With PBE, we obtain for hexagonal ordered InGa0.5Al0.5S3 (space group P-6m2) a formation energy of -0.59 eV/atom.

Calculations on tetragonal K4Na2Ni2O5 (space group P42/mnm) with PBE+U yield a formation energy of -1.31 eV/atom.

Calculations on rhombohedral SnPbSSe (space group R3m) with LDA yield a formation energy of -0.50 eV/atom.

With LDA, we obtain for trigonal Hg3S2Te (space group P3m1) a formation energy of -0.17 eV/atom.

With PBE, we obtain for hexagonal AgBSi (space group P63/mmc) (remark: doubtful: it includes the strain energy of another functional's geometry) a formation energy of 0.40 eV/atom.

Calculations on rhombohedral GaAlO3 (space group R32) (ordered R32 structure with 71% unlike-atom pairs) with PBEsol yield a formation energy of -2.54 eV/atom.

Calculations on SbBN2 (space group Pmma) with rev-vdW-DF2 yield a formation energy of 0.22 eV/atom.

With LDA, we obtain for rhombohedral ordered Cd0.5Zn0.5O (space group R3m) (remark: doubtful: it includes the strain energy of another functional's geometry) a formation energy of -1.36 eV/atom.

With r2SCAN, we obtain for tetragonal ordered Mg2Sn0.25Si0.25Ge0.5 (space group I4/mmm) a formation energy of -0.28 eV/atom.

With PBE, we obtain for Li8TiO6 (space group P63cm) (remark: doubtful: it includes the strain energy of another functional's geometry) a formation energy of -2.15 eV/atom.

With LDA, we obtain for tetragonal CsAgMgSe2 (space group P-4m2) a formation energy of -0.41 eV/atom.

With PBE, we obtain for orthorhombic indium antimonide (space group Cmcm) (remark: doubtful: it includes the strain energy of another functional's geometry) a formation energy of 0.00 eV/atom. Measurements on InSb (F-43m) find a formation enthalpy of -30.5 kJ/mol (298.15 K).

With SevenNet-0 (machine-learned potential), we obtain for Li2TaNbSe6 (space group R3) a formation energy of -0.77 eV/atom.

Calculations on orthorhombic ordered Ta0.5Nb0.5P (space group Imm2) with r2SCAN yield a formation energy of -1.07 eV/atom.

Calculations on In2BAlN4 (space group Cm) with LDA (remark: doubtful: it includes the strain energy of another functional's geometry) yield a formation energy of -0.63 eV/atom.

Calculations on tetragonal Ti2Sn3O10 (space group P42/mnm) with MACE-MPA-0 (machine-learned potential) yield a formation energy of -2.34 eV/atom.

With PBE+U, we obtain for Mn2AgF6 (space group P321) a formation energy of -2.46 eV/atom.

Calculations on orthorhombic Sr2ZrSnO6 (space group Pmna) with PBE yield a formation energy of -2.72 eV/atom.

Calculations on Sn5Ge3O8 (space group Cm) with rVV10 yield a formation energy of -1.30 eV/atom.

Calculations on trigonal Ti3Nb3Al2C4 (space group P3m1) with r2SCAN+SOC (remark: doubtful: it includes the strain energy of another functional's geometry) yield a formation energy of -0.78 eV/atom.

Calculations on orthorhombic Eu2Pt3Si5 (space group Ibam) with PBE+U yield a formation energy of -0.84 eV/atom.

With PBEsol, we obtain for orthorhombic ordered Ta0.25Nb0.75Bi (space group Pmm2) a formation energy of 0.31 eV/atom.

With WC, we obtain for Sr2ZrPbO6 (space group P4/mmm) a formation energy of -2.56 eV/atom.

With PBEsol, we obtain for tetragonal Be12Mn (space group I4/mmm) a formation energy of -0.05 eV/atom.

With PBE, we obtain for cubic CdInGe (space group F-43m) a formation energy of 0.12 eV/atom.

With PBE, we obtain for CaFeH3 (space group Pm-3m) a formation energy of -0.38 eV/atom.

Calculations on cubic KLaTi2O6 (space group Fm-3m) with PBE yield a formation energy of -2.99 eV/atom.

Calculations on W2Zr2S3Se5 (space group P3m1) with PBE+D3(BJ) yield a formation energy of -0.92 eV/atom.

Calculations on orthorhombic Tl4PbI6 (space group Pbam) with PBEsol yield a formation energy of -0.78 eV/atom.

With r2SCAN, we obtain for cubic niobium phosphide (space group F-43m) (remark: doubtful: it includes the strain energy of another functional's geometry) a formation energy of -0.15 eV/atom.

With PBE+U, we obtain for hexagonal Na8MnO6 (space group P63cm) a formation energy of -1.61 eV/atom.

Calculations on hexagonal Zr4ZnGeC2 (space group P-6m2) with PBEsol yield a formation energy of -0.73 eV/atom.